gaseous (SiH2O)3⁺, doublet, cation of: cyclotrisiloxane by ωB97X-D3(BJ) → shortest Si–O bond 1.577 Å, greatest internuclear distance among the silicon–oxygen bonds 1.715 Å, shortest Si–H bond 1.466 Å, greatest internuclear distance among the silicon–hydrogen bonds 1.570 Å